DFT results

Ni3Sn-type Ti₃In by LDA -> electronic DOS in a window of about ±0.4 eV centered on the Fermi energy 1.213 states/eV per atom
V₂RhPt₃ [Pmm2, #25] by PET-OMat-S (machine-learned potential) -> E_f -0.50 eV/atom